First-principles data

With DFT (r2SCAN), we obtain for Mo<sub>2</sub>Zn in P-3m1 (remark: metallic, and in good metals electrons carry most of the heat) a κ<sub>e</sub> (Wiedemann–Franz, 300 K) of 64 W/mK, a bulk/shear modulus ratio of 2.87, a longitudinal wave velocity of 5.75 km/s, a transverse sound velocity of 2.81 km/s, an average acoustic velocity of 3.15 km/s, a Debye temp. of 380 K and a κ<sub>min</sub> of 1.0 W/mK. With DFT (r2SCAN), we obtain for NiAuSn<sub>4</sub> in P4/mmm (remark: metallic, and in good metals electrons carry most of the heat) a κ<sub>e</sub> (Wiedemann–Franz, 300 K) of 52 W/mK, a bulk/shear modulus ratio of 5.44, a longitudinal wave velocity of 3.38 km/s, a transverse sound velocity of 1.30 km/s, an average acoustic velocity of 1.47 km/s, a Debye temp. of 155 K and a κ<sub>min</sub> of 0.41 W/mK. Calculations on Y<sub>4</sub>PSe<sub>2</sub>S in P2/m with DFT (r2SCAN) (remark: metallic, and in good metals electrons carry most of the heat) yield a κ<sub>e</sub> (Wiedemann–Franz, 300 K) of 26 W/mK, a bulk/shear modulus ratio of 1.61, a longitudinal wave velocity of 5.50 km/s, a transverse sound velocity of 3.20 km/s, an average acoustic velocity of 3.55 km/s, a Debye temp. of 372 K and a κ<sub>min</sub> of 0.82 W/mK. Calculations on La2Ni2Ir in Immm with DFT (r2SCAN) (remark: metallic, and in good metals electrons carry most of the heat) yield a κ<sub>e</sub> (Wiedemann–Franz, 300 K) of 8.1 W/mK, a bulk/shear modulus ratio of 6.41, a longitudinal wave velocity of 3.49 km/s, a transverse sound velocity of 1.26 km/s, an average acoustic velocity of 1.43 km/s, a Debye temp. of 157 K and a κ<sub>min</sub> of 0.46 W/mK.